gaseous Ru(iPrCp)2 | ωB97M-V//PBE0-D3(BJ) | ground-state spin multiplicity (2S+1) 1
gaseous Hf(OH) | ωB97M-V//PBE0-D3(BJ) (remark: spin-orbit coupling is treated only roughly) | ground-state spin multiplicity (2S+1) 2
gaseous FeI(CO)3⁺, cation of: tricarbonyliodoiron | ωB97M-V//ωB97X-D3(BJ) (remark: a ground state's spin is unsure) | multiplicity of the electronic ground state 5
gaseous MoI3⁺, cation of: molybdenum triiodide | ωB97M-V//ωB97X-D3(BJ) | multiplicity of the electronic ground state 3
gaseous OsO3F⁻, anion of: fluorotrioxoosmium | ωB97M-V//ωB97X-D3(BJ) | multiplicity of the electronic ground state 1
gaseous ReMe(CO)5 | ωB97M-V//PBE0-D3(BJ) | ground-state spin multiplicity (2S+1) 1
gaseous [Ag(OtBu)]2 | ωB97M-V//PBE0-D3(BJ) | ground-state spin multiplicity (2S+1) 1
gaseous InMe(OMe)⁻, anion of: methoxo(methyl)indium | ωB97M-V//ωB97X-D3(BJ) | multiplicity of the electronic ground state 1
gaseous Mo(OtBu)5 | ωB97M-V//PBE0-D3(BJ) | ground-state spin multiplicity (2S+1) 2
gaseous Ir(C2H4)(CO)⁻, anion of: carbonyl(ethylene)iridium | ωB97M-V//ωB97X-D3(BJ) | multiplicity of the electronic ground state 1
gaseous TiCl2(OH)⁺, cation of: dichloro(hydroxo)titanium | ωB97M-V//ωB97X-D3(BJ) | multiplicity of the electronic ground state 1
gaseous MoOF2 | ωB97M-V//ωB97X-D3(BJ) | ground-state spin multiplicity (2S+1) 3
gaseous W(NO)⁺, cation of: nitrosyltungsten | ωB97M-V//ωB97X-D3(BJ) (remark: a ground state's spin is unsure) | multiplicity of the electronic ground state 5
gaseous RuH(PF3)3⁺, cation of: hydridotris(trifluorophosphine)ruthenium | ωB97M-V//ωB97X-D3(BJ) | multiplicity of the electronic ground state 1
gaseous MnI(CO)5⁺, cation of: pentacarbonyliodomanganese | ωB97M-V//ωB97X-D3(BJ) | multiplicity of the electronic ground state 2
gaseous La(iPr-fmd)2⁻, anion of: bis(N,N'-diisopropylformamidinato)lanthanum | ωB97M-V//ωB97X-D3(BJ) | multiplicity of the electronic ground state 1